First-principles data

* Li6B3Sb (No. 12): a learned potential, harmonic, on a structure that the potential relaxed and DFT didn't frequency of the softest zone-centre optic mode with a machine-learning interatomic potential (negative when imaginary) 25 cm^-1, maximum phonon frequency at Γ from a machine-learned interatomic potential (no NAC) 1411 cm^-1, lowest cell-doubling zone-boundary phonon frequency (MLIP, imaginary modes shown as negative) 21 cm^-1, frequency of the most unstable phonon mode with a machine-learned interatomic potential (negative, or 0 if all modes are stable) 0 cm^-1, maximum phonon frequency (machine-learning potential) 1500 cm^-1, ⟨ω_ph⟩ (ML potential) 363 cm^-1
* LiAlSi3O8 (No. 5), element: Li: a learned potential, harmonic, on a structure that the potential relaxed and DFT didn't frequency of the softest zone-centre optic mode with a machine-learning interatomic potential (negative when imaginary) 84 cm^-1, maximum phonon frequency at Γ from a machine-learned interatomic potential (no NAC) 1124 cm^-1, lowest cell-doubling zone-boundary phonon frequency (MLIP, imaginary modes shown as negative) 39 cm^-1, frequency of the most unstable phonon mode with a machine-learned interatomic potential (negative, or 0 if all modes are stable) 0 cm^-1, maximum phonon frequency (machine-learning potential) 1196 cm^-1, ⟨ω_ph⟩ (ML potential) 530 cm^-1
* Zr2PdN (No. 63): PET-MAD, harmonic (on a structure that the potential relaxed and DFT didn't) frequency of the softest zone-centre optic mode with a machine-learning interatomic potential (negative when imaginary) 67 cm^-1, maximum phonon frequency at Γ from a machine-learned interatomic potential (no NAC) 498 cm^-1, lowest cell-doubling zone-boundary phonon frequency (MLIP, imaginary modes shown as negative) 39 cm^-1, frequency of the most unstable phonon mode with a machine-learned interatomic potential (negative, or 0 if all modes are stable) 0 cm^-1, maximum phonon frequency (machine-learning potential) 501 cm^-1, ⟨ω_ph⟩ (ML potential) 229 cm^-1
* AgCuIn2I4 (No. 121), element: Cu: PET-MAD, harmonic (on a structure that the potential relaxed and DFT didn't) frequency of the softest zone-centre optic mode with a machine-learning interatomic potential (negative when imaginary) 8 cm^-1, maximum phonon frequency at Γ from a machine-learned interatomic potential (no NAC) 138 cm^-1, lowest cell-doubling zone-boundary phonon frequency (MLIP, imaginary modes shown as negative) 6 cm^-1, frequency of the most unstable phonon mode with a machine-learned interatomic potential (negative, or 0 if all modes are stable) 0 cm^-1, maximum phonon frequency (machine-learning potential) 138 cm^-1, ⟨ω_ph⟩ (ML potential) 62 cm^-1